First-principles data

r²SCAN gives the (201) surface of YPt2Si (Pnma) a work function of 4.1 eV.

r²SCAN gives a (103) slab of Cd₃Ti₄ (#139) a work function of 4.0 eV.